Computed values

Q: What does HSE06 give for BaYAuTe2S (Cmcm)?
A: The ε∞ is 7.88, the n is 2.81, the birefringence Δn is 0.083, the R (below Eg) is 0.225 and the electronic polarisability is 28.5 Å³ per formula unit.

Task: estimate the HSE06+SOC result for mobile holes (h⁺) in rubidium scandium chloride (Rb₃ScCl₆) (Fm-3m, No. 225).
Answer: Seebeck coefficient S at T = 900 K and doping concentration 1e+18 cm⁻³ 832 μV K⁻¹, Seebeck coefficient S at T = 900 K and doping concentration 1e+19 cm⁻³ 633 μV K⁻¹, Seebeck coefficient S at T = 900 K and doping concentration 1e+20 cm⁻³ 435 μV K⁻¹ and Seebeck coefficient S at T = 900 K and doping concentration 1e+21 cm⁻³ 236 μV K⁻¹

Task: estimate the r2SCAN result for calcium indium aluminum sulfide (Ca₂InAlS₅) (Cmc2₁, No. 36) (remark: signs depend on the cell's orientation).
Answer: r23 (electronic contribution) -0.16 pm/V, r13 (electronic contribution) 0.47 pm/V, r33 (electronic contribution) 0.43 pm/V, r51 (electronic contribution) 0.49 pm/V and r42 (electronic contribution) -0.17 pm/V

Q: What does r2SCAN give for titanium iodate (P-1, No. 2)?
A: The ε∞ is 4.54, the vibrational part of the static dielectric constant is 24.4, the n is 2.13, the birefringence Δn is 0.252, the R (below Eg) is 0.131 and the electronic polarisability is 33.7 Å³ per formula unit.

Q: What does r2SCAN give for MgZrNi2Sb2 (I-42d)?
A: The static dielectric constant κ is 23.6.

Q: What does PBEsol+SOC give for intermetallic TiNb₃Ir₄ (P4/mmm, No. 123)?
A: The resistivity ρ at 300 K is 32.0 μΩ cm.

Task: estimate the r2SCAN result for aluminum titanium nitride (AlTi₇N₈) (Fm-3m, No. 225) (remark: has imaginary modes).
Answer: most negative phonon frequency -60 cm^-1 and maximum phonon frequency 634 cm^-1

Q: What does r²SCAN+SOC give for holes in C6H6CuN5 (Pmmn)?
A: The peak thermoelectric power factor per relaxation time at 300 K is 12 ×10¹⁰ W/(m K² s), the peak thermoelectric power factor per relaxation time at 600 K is 14 ×10¹⁰ W/(m K² s) and the peak thermoelectric power factor per relaxation time at 900 K is 12 ×10¹⁰ W/(m K² s).

Task: estimate the r2SCAN result for barium hafnium titanium oxide (Ba₃Hf₂TiO₉) (P-3m1, No. 164) (T/K = 600).
Answer: frequency at 50% cumulative lattice thermal conductivity 77 cm^-1 and frequency at 90% cumulative lattice thermal conductivity 271 cm^-1

Task: estimate the r2SCAN result for WMo (Fd-3m).
Answer: Drude plasma frequency 7.5 eV, vF,rms 0.89 ×10⁶ m/s, electron–phonon coupling-weighted log-average phonon energy ħω_log 21 meV, root-mean-square phonon energy ħω_2 weighted by electron–phonon coupling 23 meV, EPC constant λ × second moment of the phonon energy ⟨ω²⟩ 160 meV² and λ-weighted median phonon energy 21 meV

Task: estimate the r²SCAN+SOC result for scandium platinum silicide (ScPt₂Si) (Cmcm, No. 63) (remark: The undoped crystal's own electrons and holes change the coefficient by 10 μV/K or more up to 10²¹ per cm³ at 300 K, up to 10²¹ at 600 K and up to 10²¹ at 900 K, and the second set's often at heavier doping and lower temperature too. Those values hang on the overlap, and on giving electrons and holes the same relaxation time).
Answer: relaxation-time-normalized electrical conductivity of the undoped crystal parallel to the a axis at 300 K 480 ×10¹⁸ per Ω m s, relaxation-time-normalized electrical conductivity of the undoped crystal parallel to the a axis at 600 K 480 ×10¹⁸ per Ω m s, relaxation-time-normalized electrical conductivity of the undoped crystal parallel to the a axis at 900 K 470 ×10¹⁸ per Ω m s, intrinsic b-axis conductivity normalised by the relaxation time τ at 300 K 150 ×10¹⁸ per Ω m s, intrinsic b-axis conductivity normalised by the relaxation time τ at 600 K 150 ×10¹⁸ per Ω m s and intrinsic b-axis conductivity normalised by the relaxation time τ at 900 K 150 ×10¹⁸ per Ω m s

Q: What does r2SCAN give for lead titanium oxide (Pb₄TiO₆) (Cc, No. 9) (remark: signs depend on the cell's orientation)?
A: The Pockels coefficient r33 is 5.80 pm/V, the Pockels coefficient r11 is -3.70 pm/V, the Pockels coefficient r23 is -2.35 pm/V, the Pockels coefficient r13 is 1.92 pm/V, the Pockels coefficient r62 is 1.73 pm/V and the Pockels coefficient r31 is -0.70 pm/V.

Task: estimate the HSE06+SOC result for electrons as charge carriers in lanthanum tin oxide (La₂SnO₅) (Pnma, No. 62).
Answer: peak thermoelectric power factor per relaxation time at 300 K 2.8 ×10¹⁰ W/(m K² s), peak thermoelectric power factor per relaxation time at 600 K 7.3 ×10¹⁰ W/(m K² s) and peak thermoelectric power factor per relaxation time at 900 K 12 ×10¹⁰ W/(m K² s)

Task: estimate the r²SCAN+rVV10 result for Si₂Se (Cmcm, No. 63) (T/K = 600).
Answer: median speed of the phonons responsible for heat conduction along the easiest heat-flow direction 2.9 km s⁻¹ and median relaxation time of heat-carrying phonons along the highest-κ direction 8.7 ps

Task: estimate the r2SCAN result for calcium tin sulfide (CaSnS₃) (R-3, No. 148).
Answer: highest polar LO phonon frequency 347 cm^-1

Q: What does r2SCAN give for AgInSiS₄ (I-4, No. 82)?
A: The mean atomic volume is 24.2 Å^3/atom.